{"formula": "wurtzite CdSe", "case": "F-for-Se substitution (F_Se), in the growth that favours it most", "xc": "r²SCAN+rVV10 with HSE06 band edges", "formation energy (E_F = E_g/2) [eV]": 0.67}
{"formula": "weberite-type Ca₂Sb₂O₇", "case": "missing O atom (v_O), site 8h at 0 0.09 0.27, in the growth that favours it most", "xc": "r²SCAN with HSE06 band edges", "remark": "further charges may be stable", "formation energy (E_F = E_g/2) [eV]": 0.42}
{"formula": "orthorhombic GeSe", "case": "Nd substitutional on Ge, in the growth that favours it most", "xc": "r²SCAN+rVV10 with HSE06 band edges", "formation energy (E_F = E_g/2) [eV]": 1.03}
{"formula": "Si2SeS3", "sg": "Cm", "case": "F on S's site, site 2a at 0.12 0 0.91, in the growth that favours it most", "xc": "r²SCAN+rVV10 with HSE06 band edges", "formation energy (E_F = E_g/2) [eV]": 1.77}